DFT results

Task: estimate the GW (G₀W₀@r²SCAN) result for CaIn2As2 (R-3m).
Answer: calculated band gap 0.48 eV

Q: What does GLLB-SC give for HgZn3Te4 (Pmm2, no. 25)?
A: The electron effective mass is 0.06 electron masses.

Q: What does PBEsol give for chalcopyrite AgGaS2 (I-42d, no. 122) (+3% biaxial strain in the (110) plane)?
A: The energy relative to the unstrained cell is 13.22 meV/atom and the mean in-plane stress, positive in tension is 3.319 GPa.

Q: What does HSE06 give for Ti2Nb2C3N (Cmmm, no. 65)?
A: The calculated band gap is 0.00 eV.